fcc aluminum(100)/orthorhombic silver(III) oxide (010) interface by r2SCAN+rVV10 (remark: this method failed a lab check: work of separation) -> W_sep 11.0 J m-2
Fm-3m CoSi2(110) on Pna21 LiB3O5(100) by r2SCAN+rVV10 (remark: this method failed a lab check: work of separation) -> W_sep 0.546 J m-2
Fm-3m Cu(111) on P-6m2 InSe(0001) by r2SCAN+rVV10 with HSE06 band edges (remark: this method failed a lab check: a barrier's change between two metals on one substrate) -> n-type Schottky barrier -0.118 eV, p-type Schottky barrier 1.22 eV
C2/m NbAs2(001) on R-3m SrCN2(01-12), fit 4 by r2SCAN+rVV10 (remark: this method failed a lab check: work of separation) -> W_sep 0.893 J m-2
defect chalcopyrite zinc indium selenide (100)/cubic barium zirconate (100) junction by r2SCAN+rVV10 with HSE06 band edges -> VBO (ZnIn2Se4 relative to BaZrO3) -0.991 eV, CBO (ZnIn2Se4 relative to BaZrO3) -3.85 eV
amorphous alumina with an AlLa overlayer by r2SCAN meta-GGA (remark: a learned potential made the glass; this method failed a lab check: effective work function on HfO₂) -> Φ_m,eff 3.49 eV
tetragonal Co6AlGe in P4/mmm, tetragonal by r2SCAN meta-GGA -> mean atomic volume 11.3 A^3/atom
monoclinic bismuth vanadate (11-1)/tetragonal cesium azide (100) junction by r2SCAN+rVV10 with HSE06 band edges -> VBO (BiVO4 relative to CsN3) -0.240 eV, CBO (BiVO4 relative to CsN3) -2.50 eV
trigonal CaMg2Sb2(0001)/cubic barium zirconate (110) interface by r2SCAN+rVV10 -> W_sep 1.04 J m-2, d_min (film–substrate) 1.93 Å, interfacial dipole shift 0.876 eV
I4/mmm NbGa3(101) on R-3c MgCO3(10-14) by r2SCAN+rVV10 (remark: this method failed a lab check: work of separation) -> W_sep 0.418 J m-2
cubic MgPd(110)/monoclinic arsenic triselenide (010) interface by r2SCAN+rVV10 -> d_min (film–substrate) 2.48 Å, interfacial dipole shift -0.671 eV
Immm K2PtS2(011) on F-43m ZnS(110) by r2SCAN+rVV10 with HSE06 band edges -> VBO (K2PtS2 relative to ZnS) 1.36 eV, CBO (K2PtS2 relative to ZnS) 0.362 eV
hexagonal hafnium(10-10)/brownmillerite-type dicalcium aluminate (110) interface by r2SCAN+rVV10 (remark: this method failed a lab check: work of separation) -> W_sep 2.18 J m-2
hexagonal boron nitride (0001)/trigonal GST(0001) junction by r2SCAN+rVV10 with HSE06 band edges -> VBO (BN relative to Ge2Sb2Te5) -1.91 eV, CBO (BN relative to Ge2Sb2Te5) 3.27 eV
P63/mmc Er(10-11) on P63/mmc SrCuAs(0001), fit 2 by r2SCAN+rVV10 with HSE06 band edges (remark: this method failed a lab check: a barrier's change between two metals on one substrate; 4f levels left out) -> n-type Schottky barrier 0.716 eV, p-type Schottky barrier -0.192 eV
orthorhombic Ag2BaSnSe4(100)/cubic zinc sulfide (110) junction by r2SCAN+rVV10 with HSE06 band edges -> VBO (Ag2BaSnSe4 relative to ZnS) 1.80 eV, CBO (Ag2BaSnSe4 relative to ZnS) -0.728 eV
orthorhombic IrGe(001)/tetragonal zirconia(001) interface by r2SCAN+rVV10 -> d_min (film–substrate) 1.88 Å, interfacial dipole shift 0.129 eV
cubic rhodium silicide (110)/hexagonal cadmium sulfide (11-20) interface by r2SCAN+rVV10 with HSE06 band edges (remark: this method failed a lab check: a barrier's change between two metals on one substrate) -> n-type Schottky barrier 0.224 eV, p-type Schottky barrier 1.97 eV
rhombohedral TaNi in R-3m, rhombohedral by r2SCAN meta-GGA -> mean atomic volume 13.9 A^3/atom
Imm2 Cu2SnTe3(010) on I-42d AgInS2(101), fit 2 by r2SCAN+rVV10 -> d_min (film–substrate) 2.16 Å, interfacial dipole shift -0.796 eV
rock-salt magnesium oxide (100)/cubic strontium sulfide (100) junction by r2SCAN+rVV10 with HSE06 band edges -> VBO (MgO relative to SrS) -1.09 eV, CBO (MgO relative to SrS) 2.19 eV
fcc lead(111)/rhombohedral calcium hexafluoroplatinate (01-12) interface by r2SCAN+rVV10 -> d_min (film–substrate) 2.35 Å, interfacial dipole shift -1.40 eV
tetragonal barium titanate (100)/rhombohedral KYS2(0001) interface, lattice match 3 by r2SCAN+rVV10 -> W_sep 0.580 J m-2, d_min (film–substrate) 2.48 Å, interfacial dipole shift 2.44 eV
tetragonal barium orthoplumbate (001)/cubic indium phosphide (100) junction by r2SCAN+rVV10 with HSE06 band edges -> VBO (Ba2PbO4 relative to InP) -1.93 eV, CBO (Ba2PbO4 relative to InP) -0.898 eV
antimony telluride/ZrSeS bilayer by r2SCAN+rVV10 -> areal binding energy 14.3 meV/Å^2, interlayer distance 3.46 Å, dipole-induced potential step at the interface -0.184 eV
hexagonal palladium monotelluride (10-10)/ferroelectric orthorhombic zirconia(110) interface by r2SCAN+rVV10 -> d_min (film–substrate) 2.02 Å, interfacial dipole shift 1.03 eV
ruthenium/zinc selenide (110) Schottky junction by r2SCAN meta-GGA -> interfacial energy γ 1.84 J m-2
hafnium monosilicide/indium arsenide (100) Schottky junction by r2SCAN with HSE06 band edges (remark: this method failed a lab check: a barrier's change between two contacts on one III–V crystal; this method failed a lab check: a barrier's change between two nitrides or other such compounds on Si or Ge) -> n-type Schottky barrier -0.398 eV, p-type Schottky barrier 0.647 eV
bcc sodium(110)/fcc copper(110) interface, lattice match 4 by r2SCAN+rVV10 -> W_sep 1.48 J m-2, d_min (film–substrate) 2.74 Å, work function of Na minus that of Cu -1.58 eV
hexagonal magnesium(0001)/orthorhombic calcium titanate (001) interface by r2SCAN+rVV10 (remark: this method failed a lab check: work of separation) -> W_sep 1.03 J m-2
trigonal CaBe2As2 in P-3m1, trigonal by r2SCAN meta-GGA -> magnetic moment per atom 0.00 μB/atom
cubic SrTl(100)/rhombohedral ScAlCO(11-20) interface by r2SCAN+rVV10 with HSE06 band edges (remark: this method failed a lab check: a barrier's change between two metals on one substrate) -> n-type Schottky barrier 0.493 eV, p-type Schottky barrier 0.676 eV